DFT results

According to PBEsol+D3(BJ), Cs$_3$Ag$_3$AsP (space group No. 160) (remark: doubtful: it includes the strain energy of another functional's geometry) has an alloy formation enthalpy from the R$\bar{3}$m parent compounds Cs$_3$Ag$_3$P$_2$ and Cs$_3$Ag$_3$As$_2$ of 1.849 meV atom⁻¹.